Calculations on 3C-SiC:Bi (F-43m, [Bi] = 1.8×10²¹ cm⁻³, 3.7% of Si sites) (periodic dopant array, charge state q = 0, cell fixed to the undoped r2SCAN lattice, local symmetry -43m) with DFT-r2SCAN (remark: not checked against measurements) yield a ⟨dNN⟩ around Bi of 2.121 Å, a shift of Bi away from its nominal lattice site of 0.00 Å and an average bond length of the replaced host atom before doping of 1.887 Å.

Calculations on P-4m2 Si3Ge doped with 1.5×10²¹ cm⁻³ Bi (12.5% of the Ge sites) (chemically ordered alloy, ordered neutral dopants, lattice constants fixed at pristine r2SCAN values, dopant site symmetry -42m) with DFT-r2SCAN (remark: not checked against measurements) yield a ⟨dNN⟩ around Bi of 2.632 Å, a shift of Bi away from its nominal lattice site of 0.00 Å and an average bond length of the replaced host atom before doping of 2.396 Å.

With DFT-r2SCAN, we obtain for the 3C polytype of SiC (F-43m) in which bismuth substitutes for 1.56% of the silicon atoms (7.6×10²⁰ dopants per cm³) (periodic dopant array, charge state q = 0, cell fixed to the undoped r2SCAN lattice, local symmetry -43m) (remark: not checked against measurements) a ⟨dNN⟩ around Bi of 2.134 Å, a shift of Bi away from its nominal lattice site of 0.00 Å and an average bond length of the replaced host atom before doping of 1.887 Å.